First-principles data

Formula; Space group; Theory; Result
YHf2N3; P-3m1, no. 164; DFT-r2SCAN; "unscreened intraband plasma energy 6.83 eV; lowest-energy plasmon 2.85 eV; transparency window width above the plasmon energy 0.24 eV; negative of the ratio of the real to the imaginary part of the permittivity at 633 nm 6.9; solar absorptance of an opaque sample 17 %; visible light transmission (VLT) through a 10 nm film 79 %"
Cu2Au3Ga; Cmmm, no. 65; DFT-r2SCAN; "unscreened intraband plasma energy 8.03 eV; smallest principal Drude plasma energy ħω_p 7.87 eV; negative of the ratio of the real to the imaginary part of the permittivity at 633 nm 2.2; solar absorptance of an opaque sample 21 %; visible light transmission (VLT) through a 10 nm film 44 %; width of the energy range where the principal components of Re ε differ in sign 0.00 eV"
Ag4AlSn; P4/mmm; DFT-r2SCAN; "unscreened intraband plasma energy 6.17 eV; smallest principal Drude plasma energy ħω_p 4.95 eV; lowest-energy plasmon 10.52 eV; negative of the ratio of the real to the imaginary part of the permittivity at 633 nm 0.85; solar absorptance of an opaque sample 24 %; visible light transmission (VLT) through a 10 nm film 18 %"
MnTaTe4; P-3m1, no. 164; r2SCAN+rVV10; "unscreened intraband plasma energy 3.04 eV; smallest principal Drude plasma energy ħω_p 1.12 eV; lowest-energy plasmon 17.87 eV; solar absorptance of an opaque sample 53 %; visible light transmission (VLT) through a 10 nm film 42 %; width of the energy range where the principal components of Re ε differ in sign 0.00 eV"
ZrRuIr2; P4/mmm, no. 123; DFT-r2SCAN; "unscreened intraband plasma energy 6.78 eV; lowest-energy plasmon 13.25 eV; negative of the ratio of the real to the imaginary part of the permittivity at 633 nm 0.28; solar absorptance of an opaque sample 34 %; visible light transmission (VLT) through a 10 nm film 22 %; width of the energy range where the principal components of Re ε differ in sign 0.00 eV"
CaPdAl; Pnma; DFT-r2SCAN; "unscreened intraband plasma energy 4.20 eV; smallest principal Drude plasma energy ħω_p 2.70 eV; lowest-energy plasmon 12.07 eV; negative of the ratio of the real to the imaginary part of the permittivity at 633 nm 0.69; solar absorptance of an opaque sample 35 %; visible light transmission (VLT) through a 10 nm film 34 %"
Mg4AgAu5; P4/mmm, no. 123; DFT-r2SCAN; "unscreened intraband plasma energy 7.90 eV; smallest principal Drude plasma energy ħω_p 7.69 eV; negative of the ratio of the real to the imaginary part of the permittivity at 633 nm 2.2; solar absorptance of an opaque sample 15 %; visible light transmission (VLT) through a 10 nm film 28 %; width of the energy range where the principal components of Re ε differ in sign 0.00 eV"
TbRhSi3; I4mm, no. 107; DFT-r2SCAN; "unscreened intraband plasma energy 4.44 eV; smallest principal Drude plasma energy ħω_p 4.03 eV; lowest-energy plasmon 17.71 eV; negative of the ratio of the real to the imaginary part of the permittivity at 633 nm 0.02; solar absorptance of an opaque sample 42 %; visible light transmission (VLT) through a 10 nm film 21 %"
PdGa5; I4/mcm, no. 140; DFT-r2SCAN; "unscreened intraband plasma energy 5.16 eV; smallest principal Drude plasma energy ħω_p 3.86 eV; lowest-energy plasmon 14.91 eV; negative of the ratio of the real to the imaginary part of the permittivity at 633 nm 0.28; solar absorptance of an opaque sample 29 %; visible light transmission (VLT) through a 10 nm film 9 %"
Ba4BiOTe; Cmcm, no. 63; r2SCAN+rVV10; "unscreened intraband plasma energy 2.00 eV; smallest principal Drude plasma energy ħω_p 1.31 eV; lowest-energy plasmon 1.21 eV; transparency window width above the plasmon energy 0.00 eV; solar absorptance of an opaque sample 74 %; visible light transmission (VLT) through a 10 nm film 58 %"
MgGa2; P6_3/mmc, no. 194; DFT-r2SCAN; "unscreened intraband plasma energy 5.12 eV; smallest principal Drude plasma energy ħω_p 4.43 eV; lowest-energy plasmon 13.78 eV; solar absorptance of an opaque sample 35 %; visible light transmission (VLT) through a 10 nm film 5 %; width of the energy range where the principal components of Re ε differ in sign 0.00 eV"
La3MgBi5; P6_3/mcm, no. 193; r2SCAN+rVV10; "unscreened intraband plasma energy 2.74 eV; smallest principal Drude plasma energy ħω_p 2.42 eV; lowest-energy plasmon 13.40 eV; solar absorptance of an opaque sample 47 %; visible light transmission (VLT) through a 10 nm film 23 %; width of the energy range where the principal components of Re ε differ in sign 0.00 eV"
La2NiRh; Fm-3m, no. 225; DFT-r2SCAN; "unscreened intraband plasma energy 4.96 eV; lowest-energy plasmon 11.07 eV; solar absorptance of an opaque sample 43 %; visible light transmission (VLT) through a 10 nm film 22 %; mean imaginary dielectric constant ε₂ due to interband transitions at wavelengths of 800 to 2500 nm 23"
LaScZn17; R3m, no. 160; DFT-r2SCAN; "unscreened intraband plasma energy 4.14 eV; smallest principal Drude plasma energy ħω_p 4.06 eV; lowest-energy plasmon 12.51 eV; solar absorptance of an opaque sample 34 %; visible light transmission (VLT) through a 10 nm film 12 %; width of the energy range where the principal components of Re ε differ in sign 0.00 eV"
Ca2RhIn; Cm, no. 8; r2SCAN+rVV10; "unscreened intraband plasma energy 3.73 eV; smallest principal Drude plasma energy ħω_p 2.45 eV; lowest-energy plasmon 10.55 eV; negative of the ratio of the real to the imaginary part of the permittivity at 633 nm 0.08; solar absorptance of an opaque sample 46 %; visible light transmission (VLT) through a 10 nm film 35 %"
Rh2Sb; Fm-3m, no. 225; DFT-r2SCAN; "unscreened intraband plasma energy 5.81 eV; lowest-energy plasmon 18.50 eV; negative of the ratio of the real to the imaginary part of the permittivity at 633 nm 0.21; solar absorptance of an opaque sample 43 %; visible light transmission (VLT) through a 10 nm film 33 %; mean imaginary dielectric constant ε₂ due to interband transitions at wavelengths of 800 to 2500 nm 17"